Calculated properties

Mg2NbN3 (Cmc21)
functional: r²SCAN
average volume per atom: 13.2 Å3/atom

orthorhombic Al₂CoSi (Pnma)
functional: r²SCAN
magnetic moment per atom: 0.00 μ_B/atom